Calculated properties

DD-PBE0 on HSE06 geometries predicts that a Ta-for-Al substitution in aluminium nitride (charge +1, spin 1/2, about Cs symmetry, nucleus: Al with 4 N at 1.86 to 1.90 Å, 3.2 Å from the atom with the most spin, mean of 2 alike) (remark: the sign means little, as η is near 1) has a quadrupole coupling eQVzz/h of ²⁷Al of -3.66 MHz.
r2SCAN on HSE06 geometries predicts that a Mo-for-Al substitution in α-aluminum(III) oxide (charge -1, spin 1, about C3 symmetry, nucleus: Al with 6 O at 1.85 to 2.00 Å, 3.57 Å from the atom with the most spin, mean of 3 alike) has a quadrupole coupling eQVzz/h of ²⁷Al of -5.53 MHz and a net spin on the atom (in its Voronoi cell) of 0.003 electrons.